Computed values

Q: What does HSE06 give for lead substituting for indium in barium indate (C2/m, #12) (substituted fraction x = 1/8)?
A: The substitution energy E_sub is 2.28 eV.

Q: What does PET-MAD-S 1.6 (machine-learned potential) give for Lu substituting for Sc in BaScTe3 (P-1) (1 in 6) (remark: doubtful: it relaxed to a cell whose proportions differ from the given one's by over 8%)?
A: The substitution energy E_sub is -0.31 eV.

Q: What does r²SCAN+SOC give for strontium substituting for potassium in Pb2In2KCs (P4mm, #99) (substituted fraction x = 1/4) (remark: doubtful)?
A: The substitution energy E_sub is -0.42 eV.

Task: estimate the HSE06 result for Cl substituting for F in BaCuSeF (P4/nmm) (1 in 8) (remark: doubtful: it includes the strain energy of another functional's geometry).
Answer: substitution energy E_sub 3.04 eV

Task: estimate the r²SCAN result for Ga substituting for Ge (6-fold site) in Ni3Ge2 (P2/c) (1 in 12).
Answer: substitution energy E_sub -0.38 eV

Task: estimate the LDA result for silicon substituting for arsenic in Al4N2PAs (P3m1, #156) (substituted fraction x = 1/4) (remark: doubtful: it includes the strain energy of another functional's geometry).
Answer: substitution energy E_sub 1.17 eV

Q: What does BEEF-vdW give for tin substituting for aluminum in Al4CuPd2 (P4/mmm, #123) (substituted fraction x = 1/16) (remark: doubtful: it includes the strain energy of another functional's geometry)?
A: The substitution energy E_sub is 0.98 eV.

Q: What does r²SCAN give for Zr substituting for Sc (8-fold site) in Sc5Ge3 (P63/mcm) (1 in 20)?
A: The substitution energy E_sub is 0.30 eV.

Task: estimate the r²SCAN+SOC result for tellurium substituting for arsenic in Nb5TaAsP5 (P1, #1) (substituted fraction x = 1/4) (remark: doubtful: it includes the strain energy of another functional's geometry).
Answer: substitution energy E_sub 1.48 eV

Q: What does r²SCAN give for sodium substituting for strontium in Ir4YSr (F-43m, #216) (substituted fraction x = 1/4)?
A: The substitution energy E_sub is 0.65 eV.

Q: What does r²SCAN give for lutetium substituting for yttrium in CuY2O4 (Cmce, #64) (substituted fraction x = 1/8)?
A: The substitution energy E_sub is 0.15 eV.

Q: What does PBEsol give for Cu substituting for Ni (site 2 of 2) in MgNi2SbO6 (R3) (1 in 8)?
A: The substitution energy E_sub is 0.37 eV.

Q: What does PET-OMAD-S (machine-learned potential) give for N substituting for As (site 2 of 2) in In4PAs2Sb (I-4) (1 in 8)?
A: The substitution energy E_sub is 1.50 eV.

Q: What does r²SCAN give for antimony substituting for selenium in NbAgCs2Se4 (C2/c, #15) (substituted fraction x = 1/16)?
A: The substitution energy E_sub is 2.42 eV.

Q: What does optB86b-vdW give for aluminum substituting for germanium (site 1 of 11) in SnGe11 (Pm, #6) (substituted fraction x = 1/44) (remark: doubtful: it includes the strain energy of another functional's geometry)?
A: The substitution energy E_sub is 0.04 eV.

Task: estimate the WC result for Ti substituting for La in rhombohedral LaAlO3 (R-3c) (1 in 8) (remark: doubtful: it includes the strain energy of another functional's geometry).
Answer: substitution energy E_sub 4.53 eV